PtSn4 (Ccce, No. 68) by PBE (remark: doubtful) -> electronic density of states near the Fermi level (within about 0.2 eV) 0.299 states/eV per atom
LiPdAgIn (F-43m), (110) surface, 6.8 Å film by PBEsol -> electronic density of states near the Fermi level (within about 0.2 eV) 0.540 states/eV per atom
CoPdGe2 (Pmn21), (100) surface, 10.2 Å film by PBE -> electronic density of states near the Fermi level (within about 0.2 eV) 0.499 states/eV per atom
Cs2ZrPAs(010) surface (Immm, No. 71), 8.0-Å-thick slab by RPBE -> electronic density of states near the Fermi level (within about 0.2 eV) 1.060 states/eV per atom
Si4C (I-4m2), (100) surface, 5.3 Å film by r²SCAN -> electronic density of states near the Fermi level (within about 0.2 eV) 0.401 states/eV per atom
SrRu2As2 (I4/mmm, No. 139) by LDA -> electronic density of states near the Fermi level (within about 0.2 eV) 0.341 states/eV per atom
Co2PdNi (Pmmm, No. 47) by PBEsol -> electronic density of states near the Fermi level (within about 0.2 eV) 1.162 states/eV per atom, mean magnitude of the group velocity on the Fermi surface 2.677 10⁵ m/s, electron spin polarization in an energy window around E_F -76.22 %, largest atomic spin magnetic moment 1.758 μB
4H-copper(0001) surface, 10.4-Å-thick slab by PBEsol+D3(BJ) (remark: doubtful) -> electronic density of states near the Fermi level (within about 0.2 eV) 0.324 states/eV per atom